Computed values

- NaSO4(001) surface (space group #2), 5.8 Å thin film: r2SCAN+D3(BJ) surface energy 0.36 J/m2
- C40 NbSi2 (space group P6222), (0001) surface, 8.8 Å film: r2SCAN+rVV10 (remark: doubtful: it includes the strain energy of another functional's geometry) surface energy 2.61 J/m2
- YIr2B2(010) surface (space group #70), 6.9 Å thin film: r2SCAN meta-GGA work function 4.65 eV
- Hf3S3Se2Te (space group #146), atomically thin sheet, number of layers: 2: HSE06+D3 (remark: doubtful) electron affinity 4.78 eV
- La2Ni3Si2(001) surface (space group #12), 11.9 Å thin film: HSE12 computed band gap 0.00 eV
- CaMgS2O8 (space group P-3m1), Cu substituting for Mg, 1 in 6: PBEsol+U net spin moment of the cell 1 μB, largest spin moment on one atom 0.759 μB
- Ca2NbNi3As4 (space group #21), Sc incorporated on the Ca sublattice (ScCa), 1 in every 6 substituted: r2SCAN meta-GGA lattice constant a 5.826 Å, lattice constant b 5.830 Å, lattice constant c 10.04 Å, mean distance from the doped site to its 17 nearest neighbours 3.183 Å, change in volume per atom -1.056 %
- A15 triniobium aluminide, Au incorporated on the Nb sublattice (AuNb), 1 in every 24 substituted: r2SCAN+rVV10 substitution energy -0.65 eV
- BS2 (space group P21/c): DFT-LDA formation energy -0.49 eV/atom
- Mg3Pd3Ga2 (space group #63): r2SCAN+rVV10 computed band gap 0.00 eV
- CdInSbS(11-20) surface (space group #160), 4.4 Å thin film: HSE06 hybrid DFT ionization potential 5.78 eV
- W2TiMoTe8 (space group #156), Nb incorporated on the W sublattice (NbW) (site 1 of 2), 1 in every 6 substituted: r2SCAN+rVV10 lattice constant a 3.600 Å, lattice constant c 28.11 Å, mean distance from the doped site to its 6 nearest neighbours 2.777 Å, change in volume per atom 0.254 %
- SrCaPd2Ga4Si2 (space group #5): HSE06 hybrid DFT volume 18.9 Å³/atom
- Ga2AlN2As (space group #156), S incorporated on the As sublattice (SAs) (next to 1 Al and 3 Ga), S doping level: 25%: r2SCAN meta-GGA (remark: doubtful: the cells may differ in a second way, such as a distortion that only some of them made, so their differences needn't come from the stated change) density of states within about 0.4 eV of the Fermi level 0.128 states/eV per atom
- Y4PdCu2Zn, (11-20)-oriented film, t_film ≈ 7 Å, surface ∥ parent {110}_cubic, outermost Cu → Au: DFT (PBEsol) work function 3.44 eV
- Lu3Ni2PdPb3 (space group #189): MS-PBEl (remark: doubtful: it includes the strain energy of another functional's geometry) formation energy -0.51 eV/atom